ordered Ni₂Ge₀.₅Si₀.₅ [Pmmn]
functional: DFT (PBE)
formation energy: -0.39 eV per atom